{"formula": "GaInSe2", "case": "2D form", "xc": "DFT (PBE)", "remark": "doubtful", "electron affinity (EA) [eV]": 4.42}